Within DFT-r2SCAN, V$_2$Ir$_9$Cu (P4/mmm, No. 123) is found to have a L* (CIELAB colour) of 88, a CIELAB a* of 0.00, a b* of 0.00 and a colour coordinate C* (CIELAB) of 0.00.

Within DFT-r2SCAN, Ca3MgAg4 (P4/mmm) is found to have a L* (CIELAB colour) of 91, a CIELAB a* of -1, a b* of 5 and a colour coordinate C* (CIELAB) of 5.